Calculated properties

| Compound | Method | Remark | Thermochemical reaction threshold ΔE(0 K) [eV] |
|---|---|---|---|
| the gas-phase ion-pair formation e⁻ + CrOF3 → CrF3⁺ + O⁻ + e⁻ | PBE0-D3(BJ)//ωB97X-D3(BJ) | not checked against measurements | 13.53 |